Compound & Symmetry & Method & Magnetic moment [μB per atom] \\
\hline
BaCO3 & R3m & DFT (r2SCAN) & 0.00 \\
H6Pb2Ru & No. 225 & r²SCAN+rVV10 & 0.00 \\